{"compound": "matlockite (PbFCl)", "method": "DFT-PBE", "remark": "doubtful", "direction-averaged hole mass mh (harmonic mean) [m0]": 0.923}
{"compound": "SnPbO3", "space_group": "P4mm", "method": "DFT-r2SCAN", "remark": "doubtful", "direction-averaged hole mass mh (harmonic mean) [m0]": 1.681}
{"compound": "HfLi8O6", "space_group": "R-3", "system": "+3% [0001] uniaxial strain", "method": "DFT-PBE", "direction-averaged hole mass mh (harmonic mean) [m0]": 1.801, "E_strained − E_unstrained [meV/atom]": 3.532, "longitudinal stress in uniaxial tension (+) or compression (−) [GPa]": 4.378}
{"compound": "Ti3SiO8", "space_group": "P2/m", "system": "(001) plane strained biaxially by -3.6%, remaining dimensions unchanged", "method": "LAK", "direction-averaged hole mass mh (harmonic mean) [m0]": 3.200}
{"compound": "GaScN2", "space_group": "P2/m", "method": "DFT-r2SCAN", "direction-averaged hole mass mh (harmonic mean) [m0]": 0.548}
{"compound": "ScInN2", "space_group": "P3m1", "system": "-2% [1-100] uniaxial strain", "method": "rev-vdW-DF2", "remark": "doubtful", "direction-averaged hole mass mh (harmonic mean) [m0]": 0.492}
{"compound": "Al2InP3", "space_group": "Cmc21", "system": "ε_biax = -2.25% in the (001) plane", "method": "DFT-PBE", "direction-averaged hole mass mh (harmonic mean) [m0]": 0.369, "E_strained − E_unstrained [meV/atom]": 12.24, "average in-plane stress (tensile positive) [GPa]": -3.980}
{"compound": "GaSc3O6", "space_group": "R3", "system": "at 4 GPa", "method": "DFT-PBE", "remark": "doubtful", "direction-averaged hole mass mh (harmonic mean) [m0]": 1.387}